{"formula": "Li3SrMnN3", "sg": "R-3, rhombohedral", "case": "(0001) surface, top layer 3 Li, then 3 N, from the bulk band edges", "xc": "DFT-HSE06", "electron affinity [eV]": 0.65}
{"formula": "K3Ag3As2", "sg": "R-3m, rhombohedral", "case": "Ag interstitial, optimal growth conditions for forming the defect", "xc": "r2SCAN+rVV10 with HSE06 band edges", "formation energy with Fermi level in mid gap [eV]": 1.54}
{"formula": "Sr6GaN5", "sg": "P63/mcm, hexagonal", "case": "neutral Sr vacancy, Sr-rich", "xc": "DFT-r2SCAN", "unrelaxed formation energy [eV]": 5.90}
{"formula": "zinc-blende CdS", "sg": "F-43m", "case": "P on S's site, in the growth that favours it most", "xc": "r2SCAN with HSE06 band edges", "formation energy with Fermi level at valence band top (charge +3) [eV]": 0.80, "formation energy with Fermi level at valence band top (charge +2) [eV]": 0.62, "formation energy with Fermi level at valence band top (charge +1) [eV]": 0.96, "formation energy with Fermi level at valence band top (charge 0) [eV]": 1.32, "formation energy with Fermi level at valence band top (charge -1) [eV]": 2.29}
{"formula": "PtIn6Ge2O9", "sg": "Fm-3m, cubic", "case": "Pt vacancy, optimal growth conditions for forming the defect", "xc": "r2SCAN with HSE06 band edges", "formation energy with Fermi level at valence band top (charge -4) [eV]": 12.81}
{"formula": "Na8Ga2O7", "sg": "P21/c, monoclinic", "case": "substitutional N impurity at the O site, on the 4e position, fractional coordinates 0.4, 0.7, 0.72", "xc": "r2SCAN with HSE06 band edges", "emission width at 300 K (hole capture at charge -1) [eV]": 0.61}
{"formula": "hexagonal La2O3", "sg": "P-3m1", "case": "N on O's site next to interstitial H", "xc": "DFT-HSE06", "remark": "N_O–H_i(+5) may not be converged; N_O(+4) may not be converged", "binding energy (positive if they attract) (N_O(+4) + H_i(+1) → N_O–H_i(+5)) [eV]": -0.29}
{"formula": "IrO3", "sg": "R-3c, rhombohedral", "xc": "DFT-r2SCAN", "energy of formation [eV per atom]": -0.61}